Computed values

monoclinic hafnia [P2_1/c, #14], tantalum–hydrogen complex (Ta_Hf–H_i), net spin moment: 1 μB for charge +1, 0 μB for charge 0, metastable defect configuration for charge +1 by r²SCAN (remark: one charge is never the lowest (negative U); one vibration describes it poorly; the host also self-traps holes; from an extrapolated curve; such barriers missed their lab check, and real ones can be far lower) => classical capture barrier from the configuration-coordinate curves (hole capture at charge 0) 0.02 eV, Marcus capture barrier (hole capture at charge 0) 0.02 eV
titanium dioxide [P4_2/mnm, #136], (111) surface, rutile-type structure, 15.3 Å slab, relaxed in the 1×1 cell, a corrugated cut whose sides interlock by 0.24 Å, with O outermost on both sides by r²SCAN (remark: may depend on the slab's thickness; the clean faces are a reconstruction, which may need heat to form; on a k-mesh that may miss the band edges) => computed band gap of the slab (with its surface states) 2.48 eV
cubic yttria [Ia-3, #206], silicon–vacancy complex (Si_Y–V_O), charge 0, spin 1/2, on the Y site with 6 O at a mean 2.28 Å, about C1 symmetry, nucleus: Y with 5 O at 2.17 to 2.33 Å, 3.95 Å from the atom with the most spin by r2SCAN on HSE06 geometries (remark: this charge is never the stable one; the isotropic part lacks core polarization) => isotropic ⁸⁹Y hyperfine coupling a -22.5 MHz, axial ⁸⁹Y hyperfine coupling b (A∥ = a + 2b) -2.70 MHz
α-aluminum oxide [R-3c, #167], arsenic incorporated on the oxygen sublattice (As_O), net spin moment: 0 μB for charge +3, 1 μB for charge +2, metastable defect configuration for charge +2 by HISS (remark: it has rearranged away from the named sites; one charge is never the lowest (negative U); such values missed their lab check) => emission width at 0 K (electron capture at charge +3) 0.69 eV, emission width at 0 K (hole capture at charge +2) 0.72 eV
amorphous Ga2O3, O atom (neighbours Ga at 1.83 Å (which has 4 O), Ga at 1.87 Å (4 O), Ga at 1.91 Å (5 O); 3.2 Å from the defect) at an O vacancy (charge +2; the missing O was bonded to 3 Ga; nearest metals Ga at 1.8 Å, Ga at 2.1 Å, Ga at 2.4 Å, Ga at 2.8 Å and Ga at 3.3 Å) by r²SCAN (remark: not checked against measurements; a learned potential made the glass; the structure isn't a minimum in HSE06; includes a lasting rearrangement of the glass; without the cell's charged background, about 0.2 eV higher per unit of positive charge; with the core hole its sign may differ) => initial-state O 1s binding-energy shift (relative to its element's mean in the defect-free film) 0.53 eV, initial-state O 1s binding-energy shift (relative to the same atom without the defect) 0.98 eV
amorphous indium gallium zinc oxide with an atomic ratio of In:Ga:Zn = 2:3:1, Ga atom (neighbours O at 1.83, 1.90, 1.91 and 1.94 Å; H at 1.74 Å; nearest metal In at 3.08 Å; 1.74 Å from the defect) at an O vacancy holding one H (charge +1; as H on metal; the missing O was bonded to 2 In and 2 Ga; nearest metals In at 2.1 Å, Ga at 2.2 Å, Ga at 2.4 Å, In at 2.5 Å and Zn at 2.9 Å) by r2SCAN ΔSCF (remark: not checked against measurements; a learned potential made the glass; without the cell's charged background, about 0.2 eV higher per unit of positive charge) => core-level Ga 2p binding-energy shift (relative to its element's mean in the defect-free film) -0.17 eV
CH2CCHNCH* dissociating to CH2CCHN* + CH* on Al/Cu-terminated θ-CuAl2 (101) by RPBE//rev-vdW-DF2 (remark: not checked against measurements; the surface itself rearranges) => reaction energy (each species adsorbed separately) 0.06 eV
SiH3CH3 adsorbed on Si-terminated NiSi2(111) precovered with 1.7 PF3 per nm², 1.15 nm² cell by optB88-vdW//rev-vdW-DF2 (remark: the same calculation in rev-vdW-DF2 missed its lab check on clean surfaces) => adsorption energy (negative if bound) -0.42 eV, change in adsorption energy from the clean surface (positive if weaker) -0.08 eV
lithium fluoride [Fm-3m, #225], (110) cleavage, both surfaces Li–F terminated, initial interplanar distance 1.41 Å at the cleavage plane by r²SCAN (remark: on a k-mesh that may miss the band edges) => computed band gap (at a rigid opening of 0.55 Å) 9.00 eV
rutile SnO₂ [P4₂/mnm], Re on the Sn site, spin magnetic moments of 0 and 1 μB in charge states +3 and +2, respectively by HISS (remark: such values missed their lab check) => vertical emission energy if radiative (electron capture at charge +3) 2.24 eV, vertical photoionization energy (hole release from charge +3) 1.81 eV
rhodium aluminide [Pm-3m, #221], vacancy-mediated magnesium diffusion, Al sublattice, paired with V_Al, rich limits at the elemental references or the onset of spontaneous vacancy formation, other compounds not considered by RPBE on r2SCAN geometries (remark: the same calculation in r2SCAN missed its lab check; diffusion in real samples may be far faster) => activation energy of diffusion with equilibrium vacancies (Rh-rich) 2.03 eV, activation energy of diffusion with equilibrium vacancies (Al-rich) 3.62 eV
β-Si3N4(0001) with 6.0 NH2/nm² and 6.0 NH/nm², loss peak (mostly the N-H stretch of hydrogen-bonded NH2 bonded to Hf and Si; the lower in wavenumber of 2 such) in the infrared difference spectrum (after less before, reacting groups only, field normal to the surface, 20 cm-1 line width) of the step N-H* + N-Hf(NH2)3* → (N)2Hf(NH2)2* + NH3 (earlier: HfCl4 binds at N-H and loses Cl as HCl, then NH3 replaces the grafted group's Cl with NH2, releasing HCl (three times)), lateral cell size 1.5 nm² by r2SCAN+rVV10 (remark: such values missed their lab check in r2SCAN+rVV10; the product may have lower forms) => harmonic wavenumber 3262 cm-1